Computed values

Al₄TeSe₂S (space group P3m1), ε_[1-100] = -0.8%, uniaxial | HSE06@PBE | calculated band gap 1.03 eV